[PW91] Bi2O2Se in I4/mmm, (101) surface, 3.7 Å film (remark: doubtful: it includes the strain energy of another functional's geometry): surface energy = 0.50 J/m2
[SevenNet-l3i5 (machine-learned potential)] Na4SSe(101) surface in P4/mmm, tetragonal, 11.5 Å thick film: surface energy = 0.19 J/m2
[DFT-PBEsol] HfO4Si(100) surface in P-421m, tetragonal, 4.5 Å thick film: surface energy = 0.45 J/m2
[DFT-PBEsol] MgTe3 in P-421m, (100) surface, 7.8 Å film (remark: doubtful: the cells may differ in a second way, such as a distortion that only some of them made, so their differences needn't come from the stated change): surface energy = -0.02 J/m2
[DFT-PBEsol] thortveitite (O7Sc2Si2), (110) surface, 5.1 Å thick film: surface energy = 1.04 J/m2
[DFT (r2SCAN)] icosahedral boron arsenide (AsB6), (10-11) surface, 9.7 Å thick film (remark: doubtful: it includes the strain energy of another functional's geometry): surface energy = 2.83 J/m2
[DFT-PBE] D022 ZrAl3 in I4/mmm, (100) surface, 7.9 Å film: surface energy = 1.77 J/m2
[DFT (r2SCAN)] epsilon-OTi(10-11) surface, 4.7 Å thick film (remark: doubtful: it includes the strain energy of another functional's geometry): surface energy = 1.73 J/m2
[DFT (r2SCAN)] Cu3Al in Pmmn, (001) surface, 13.7 Å film (remark: doubtful: it includes the strain energy of another functional's geometry): surface energy = 1.44 J/m2
[DFT (r2SCAN)] HgSeTeZn(11-20) surface in P3m1, trigonal, 6.4 Å thick film: surface energy = 0.12 J/m2
[DFT (LDA)] FeSi-type AuBe(001) surface, 11.6 Å thick film (remark: doubtful: it includes the strain energy of another functional's geometry): surface energy = 1.48 J/m2
[DFT-PBEsol] Ag2CO3(001) surface in P21/m, monoclinic, 4.9 Å thick film: surface energy = 0.40 J/m2
[Stillinger-Weber (force field)] sphalerite (SZn), (110) surface, 9.6 Å thick film: surface energy = 1.19 J/m2
[MACE-MPA-0 (machine-learned potential)] HfZrCN in Pmn21, (100) surface, 4.8 Å film: surface energy = 2.70 J/m2
[r2SCAN+SOC] Th2Al in I4/mcm, (101) surface, 6.7 Å film (remark: doubtful: it includes the strain energy of another functional's geometry): surface energy = 1.32 J/m2
[PBE+D3(BJ)] CdS2Zn(11-20) surface in R3m, rhombohedral, 4.0 Å thick film: surface energy = 0.53 J/m2